Computed values

| compound | symmetry | system | theory | remark | result |
|---|---|---|---|---|---|
| Ru | P6₃/mmc | in tension along [2-1-10], other stresses relaxed | GGA-PBEsol | the same calculation in r2SCAN missed its lab check | tensile σ_ideal (first true-stress peak) 32.1 GPa |
| extra Ni atom adsorbed on the terminating Ni/Si layer of MnP-type NiSi(010) | - | ideal cut | RPBE | the same calculation in r2SCAN missed its lab check on pure metals' adatoms; its lowest form is Si vacancy plus Si on Ni's site plus 2 × Ni adatom; this ideal face wouldn't be stable in equilibrium | migration barrier along [100] 0.73 eV; relative saddle energy (path ∥ [100], unreconstructed defect taken as zero) 0.62 eV; activation energy for migration across [100] 0.93 eV; transition-state energy relative to the unreconstructed defect for migration perpendicular to [100] 0.81 eV |
| HfF4(100) | - | reaction Hf* + 4 F* + 4 H2(g) → Hf vacancy + HfH4(g) + 4 HF(g) at a top Hf atom (originally bonded to 6 F), 1.52 nm² cell | HSE06-D3(BJ)//r²SCAN+rVV10 | r2SCAN+rVV10 missed its lab check on which materials etch | overall reaction energy per atom removed 12.04 eV |
| SiCl₄(ads) on bare β-phase Si₃N₄(101̄0) | - | coverage 0.76 per nm², intact | RPA+rSE@PBEsol//r²SCAN+rVV10 | not checked against measurements; at best metastable, as a reacted form is lower in r2SCAN+rVV10 | ΔE_ads (negative means binding) -0.73 eV |